The (100) face of indium gallium aluminum arsenide (In2Ga2AlAs5) (space group #119) (4.1 Å film) was studied in PBEsol, where its theoretical smallest direct gap equals 1.316 eV.
The (010) face of strontium lanthanum copper selenide (SrLaCuSe3) (space group #11) (10.3 Å film) was studied in HSE06, where its theoretical smallest direct gap equals 2.040 eV.
The (11-20) face of rubidium scandium telluride (RbScTe2) (space group #166) (8.5 Å film) was studied in r²SCAN, where its theoretical smallest direct gap equals 1.631 eV.
In the lab, B (amorphous) shows a smallest direct gap of 2.08 eV (298 K, onset of direct absorption, tentative assignment, 0.37 um film, optical absorption). The (10-11) surface of alpha-B (space group R-3m) (4.0 Å film) was studied in LDA, where its theoretical smallest direct gap equals 0.175 eV.
The (010) face of In2GaP2Sb (space group #8) (4.2 Å film) was studied in GW (G₀W₀@PBEsol), where its theoretical smallest direct gap equals 2.810 eV.
The (010) surface of InGa3AlSb5 (space group Cm) (6.6 Å film) was studied in HISS+SOC, where its theoretical smallest direct gap equals 0.893 eV.
Within WC, a (10-11) film of Na2Li2PbSb2 (about 8 Å thick (on the ordered crystal's own axes)) is found to have a theoretical smallest direct gap of 0.579 eV.
Within HSE06, the (110) face of mercury zinc sulfide (HgZn2S3) (space group #4) (7.6 Å film) is found to have a theoretical smallest direct gap of 2.830 eV.